{"formula": "Lu12TaSb3O28", "sg": "C2/m", "xc": "r2SCANh", "calculated electronic band gap Eg with SOC included [eV]": 4.74, "crystal density [g/cm3]": 9.30, "energy relative to competing phases [meV atom⁻¹]": 4}
{"formula": "KTaWO6", "sg": "Ima2, No. 46", "xc": "r2SCAN", "crystal density [g/cm3]": 5.88, "energy relative to competing phases [meV atom⁻¹]": -10, "atomisation energy per atom [eV per atom]": 6.45}
{"formula": "FeCu3Al4", "sg": "P4/mmm, No. 123", "xc": "r2SCAN", "spin polarization of the current (negative for minority spin) [%]": 0.00, "minimum plasma energy ħω_p over all directions [eV]": 2.41, "largest principal plasma frequency [eV]": 5.53, "resistivity scaling figure of merit ρ0 × λ [10⁻¹⁶ Ω m²]": 18.5, "resistivity times electron mean free path along the axis where the product is smallest [10⁻¹⁶ Ω m²]": 14.0, "ρλ along the worst axis [10⁻¹⁶ Ω m²]": 51.1}
{"formula": "Ca3Co2Sn7", "sg": "Cmmm, No. 65", "xc": "r2SCAN", "crystal density [g/cm3]": 6.17, "energy relative to competing phases [meV atom⁻¹]": 80, "atomisation energy per atom [eV per atom]": 3.54, "electronic DOS g(EF) [per eV per atom]": 0.60}
{"formula": "LaAl3", "sg": "Pm-3m", "case": "(221) surface", "xc": "r2SCAN", "surface energy γ [J m⁻²]": 0.6}
{"formula": "Sc4O", "sg": "Cmce, No. 64", "xc": "r2SCAN", "remark": "the magnetic order is undecided", "maximum on-site magnetic moment [μ_B]": 0.23, "magnetisation μ0M [T]": 0.30, "absolute DOS spin polarization at EF [%]": 50, "energy of the lowest non-ferromagnetic order relative to the ferromagnetic state [meV per magnetic atom]": 3}
{"formula": "CdBe4Te5", "sg": "I-4m2, No. 119", "xc": "r2SCAN+rVV10", "V/N [Å3/atom]": 25}
{"formula": "CeGa2Al2", "sg": "I4/mmm, No. 139", "xc": "r2SCAN", "V/N [Å3/atom]": 20}
{"formula": "BePbP2", "sg": "I-42d, No. 122", "xc": "r2SCAN", "V/N [Å3/atom]": 21}
{"formula": "PrY7Ta24N48", "sg": "Cm, No. 8", "xc": "r2SCANh", "remark": "4f levels left out", "calculated Eg [eV]": 1.4}
{"formula": "CaVSiO5", "sg": "P21/c, No. 14", "xc": "r2SCAN+U", "magnetization M [Bohr magnetons per atom]": 0.0}
{"formula": "Sr6VO8", "sg": "Fm-3m, No. 225", "xc": "r2SCAN", "remark": "the magnetic order is undecided", "magnetization M [Bohr magnetons per atom]": 0.0}
{"formula": "NaCaRh4Ge4", "sg": "P4/mmm, No. 123", "xc": "r2SCAN", "magnetization M [Bohr magnetons per atom]": 0.0}
{"formula": "Y2Pt4Ga3", "sg": "Cmce, No. 64", "case": "(041)-oriented surface", "xc": "r2SCAN", "surface energy γ [J m⁻²]": 1.3}
{"formula": "Ca2In", "sg": "Pnma, No. 62", "case": "(210)-oriented surface", "xc": "r2SCAN", "remark": "on (210), next to Ca", "r2SCAN E_act for surface dissociation of H2 (gas-phase initial state) [eV]": 0.03, "transition-state (TS) energy for H2 splitting at the r2SCAN level [eV]": 0.03}
{"formula": "Ca16Al23SbO52", "sg": "I-4, No. 82", "xc": "r2SCAN", "ΔEf [eV per atom]": -3.2}